Computed values

CuIn2PSe2(100) slab (I-4m2), 10.3 Å thick | HSE | conduction band minimum below the vacuum level 4.34 eV
C40 tantalum digermanide(0001) slab, 11.2 Å thick | MVS | DOS within ~0.2 eV of E_F 0.453 states/eV per atom
Nb4Co5Sb5 (I-4), neutral Sb-on-Co antisite (8-fold site), 28-atom cell, from the pure elements | r²SCAN+rVV10 (remark: doubtful: it includes the strain energy of another functional's geometry) | defect formation enthalpy ΔH_f 6.39 eV
Sr4As2Te (I41/amd), neutral As vacancy (V_{As}), 28-atom simulation cell | GGA-PBEsol (remark: doubtful) | total spin moment per cell 0.137 Bohr magnetons | highest spin magnetic moment among all atomic sites 0.003 Bohr magnetons